{"formula": "rock-salt gallium antimonide", "xc": "LDA", "density of electronic states g(E) within roughly 0.2 eV on either side of the Fermi level [states/eV per atom]": 0.588, "mean Fermi velocity ⟨vF⟩ [10⁵ m/s]": 11.39}